Simulation summary

1. Y2HfO5 (Pnma): r2SCAN shifted to the HSE06 gap index of refraction for a-polarized light (589 nm) 1.97, n (E ∥ b, λ = 589 nm) 2.00, index of refraction along c at a wavelength of 589 nm 1.96